Computed values

crystal & case & method & remark & result \\
\hline
4H-silicon carbide & aluminum–carbon defect pair (Al$_{Si}$–C$_{i}$), 4H polytype, charge +3, on the Si site with 4 C at 1.88 to 1.89 Å, atom: Si with 3 C at 1.81 to 1.86 Å, 2.7 Å from the defect & r²SCAN & - & net Bader charge on Si in the ground state 2.57 e; defect-induced change in the Bader charge on silicon -0.16 e \\
beta-Si$_{3}$N$_{4}$ (0001) (clean surface) & surface Si atom (bonded to 3 N, and to O of the adsorbate; 0.2 Å below the adsorbate-free surface's top heavy atom; one of 2 alike) beside intact adsorbed dicobalt hexacarbonyl tert-butylacetylene, adsorbed at an areal density of 0.67/nm² & r2SCAN on r2SCAN+rVV10 geometries & the surface is metastable, as it has a lower form; partly dissociated, with a bond stretched by over 18%; at best metastable, as a reacted form is lower; a bond of the surface opens & net Bader charge of the silicon atom in the ground state 3.09 e; Bader charge of Si with the core hole (hole charge included) 3.09 e; max–min spread in initial-state Si 2p3/2 chemical shifts among like atoms 0.13 eV \\